Task: estimate the r2SCAN+D4, for its lowest face result for ThSbTe (P4/nmm, #129).
Answer: surface energy 0.46 J/m^2 and work function Φ 3.86 eV

Task: estimate the r2SCAN+rVV10, for its lowest face result for Ba<sub>2</sub>BiSb<sub>2</sub> (Immm, #71).
Answer: surface energy 0.45 J/m^2 and work function Φ 3.79 eV

Q: What does r2SCAN, for its lowest face give for TiNb<sub>10</sub>Cu (P4mm, #99)?
A: The surface energy is 1.95 J/m^2 and the work function Φ is 3.97 eV.

Q: What does r2SCAN+rVV10, for its lowest face give for NaBe2As2 (I4/mmm)?
A: The surface energy is 0.43 J/m^2 and the work function Φ is 2.47 eV.